DFT results

Compound  Space group  Theory  Plasma frequency [eV]  Rms Fermi velocity [×10⁵ m/s]  Resistivity times mean free path [×10⁻¹⁶ Ω m²]  Lowest plasma frequency [eV]  Highest plasma frequency [eV]  Resistivity times mean free path along best axis [×10⁻¹⁶ Ω m²]
Rh2NiTe4  C2/m  r²SCAN  2.74  4.56  32.6  2.33  3.37  22.1